Crystal & Theory & Effective hole mass along the crystallographic c axis [mₑ] \\
\hline
pakhomovskyite (Co$_3$(PO$_4$)$_2$·8H$_2$O) & r2SCAN+U+rVV10 & 2.7 \\